compound, system, method, remark, activation barrier (from the adsorbed state) [eV], transition-state energy (relative to the separated reactants) [eV], reverse barrier (from the adsorbed products) [eV]
single-silanol-terminated (101) surface of α-cristobalite SiO2 with a hydroxyl density of 4.9 nm⁻², "etch step (*O)SiF3 + H2O(g) → *OH + SiF3(OH)(g) (H2O breaking the last Si-O back bond), 1.63 nm² surface cell", RPBE//r2SCAN+rVV10, r2SCAN+rVV10 missed its lab check on barriers, 1.45, 1.31, 1.48
mono-H-terminated Si(100)-(2×1) (one H bonded to each dimer atom), "etch step (*Si)2Si(OH)2 + H2O(g) + H2O(g) → (*Si)Si(OH)3 + *SiH + H2O(g) (H2O breaking the Si-Si back bond, with a second H2O as the proton's relay; once the site has reacted with 1 H2O), 1.18 nm² surface cell", HSE06-D3(BJ)//r2SCAN+rVV10 with a CCSD(T) cluster correction, r2SCAN+rVV10 missed its lab check on barriers, 1.58, 0.63, 1.74